Simulation summary

formula, theory, remark, Gibbs free energy change on adsorption (harmonic) at 200 °C and 10 Pa [eV], Gibbs free energy change on adsorption (harmonic) at 300 °C and 10 Pa [eV], Gibbs free energy change on adsorption (harmonic) at 400 °C and 10 Pa [eV]
adsorbed CH₃CH₂CH₃ on Mo(111), r2SCAN+rVV10//rev-vdW-DF2, the same calculation in rev-vdW-DF2 missed its lab check on binding energies, 0.58, 0.80, 1.02